According to r2SCAN, Ca2SnO4 (calcium orthostannate) (Pbam) has a square root of the a-axis mean-square displacement of Ca at 298 K of 0.068 Å, a u_rms(Ca) along b at 298 K of 0.083 Å, an rms displacement of Ca along c at 298 K of 0.068 Å, a square root of the a-axis mean-square displacement of Sn at 298 K of 0.061 Å, a u_rms(Sn) along b at 298 K of 0.058 Å and an rms displacement of Sn along c at 298 K of 0.055 Å.